1. amorphous InGaZnO4 generated with a cooling rate of 3 K/ps, Zn atom (neighbours O at 1.96, 2.00, 2.06 and 2.22 Å; H at 1.74 Å; nearest metal In at 2.86 Å; 1.74 Å from the defect) at an O vacancy holding one H (charge -1; as H on metal; the missing O was bonded to 2 Ga and 1 Zn; nearest metals Zn at 1.4 Å, Ga at 1.4 Å, Ga at 2.0 Å, Zn at 3.4 Å and Zn at 3.7 Å): r2SCAN (remark: such values missed their lab check; a learned potential made the glass; it may ionize in a larger cell; metals trap two of the electrons, and in HSE06 such forms are almost never as stable as charge +1) ⁶⁷Zn quadrupole coupling constant (C_Q) 31.7 MHz, η (EFG) 0.14
2. In-Ga-Zn oxide (amorphous, 1:3:6 metal atomic ratio), Zn atom (bonded to 5 O; 2.40 Å from the defect) at interstitial H (charge +1; as a hydroxyl; nearest metals Zn at 2.2 Å, Zn at 2.4 Å, Zn at 2.4 Å, Ga at 2.6 Å and Zn at 2.8 Å): r2SCAN (remark: such values missed their lab check; a learned potential made the glass; includes a lasting rearrangement of the glass) ⁶⁷Zn quadrupole coupling constant (C_Q) 21.9 MHz, η (EFG) 0.25